Calculated properties

DFT-r2SCAN gives the (110) surface of Ti3WRu2 [P4/mmm] (8.7 Å film) a surface energy of 2.83 J/m².
DFT-HSE06 predicts that the (11-20) surface of RbNaHgF6 [P312] (8.8 Å film) has a VBM depth below vacuum of 8.20 eV.
PET-MAD-S 1.6 (machine-learned potential) gives substitutional silver on the titanium site (Ag(Ti)) (8-fold site) in D88 Ti5Si3 (1 out of 30) an energy of substitution of 2.50 eV.
DFT-HSE06 predicts that a (001) film of TiPdP (about 11 Å thick (on the ordered crystal's own axes), with Zr for the outermost Ti) has a computed bandgap of 0.00 eV.
DFT-PBEsol predicts that a neutral Rh interstitial in Ca2RhPd3Ge4 [P-4m2] (40-atom cell, from the pure elements) has an E_f of 1.21 eV.
MS0 predicts that the (001) surface of Ag5Al6 [C2/m] (13.3 Å film) (remark: doubtful: it includes the strain energy of another functional's geometry) has a surface energy of 1.17 J/m².
DFT-r2SCAN predicts that substitutional indium on the palladium site (In(Pd)) (site 2 of 3) in tetragonal PdS (1 out of 16) has a computed largest spacing between adjacent energy levels near the Fermi level of 0.241 eV and a computed electronic gap between occupied and empty levels of 0.000 eV. In experiments on undoped PdS (P42/m), the band gap is 1.6 eV.
HISS predicts that CoCl3 [C2/m] (remark: doubtful) has an electron band mass of 2.04 m_0.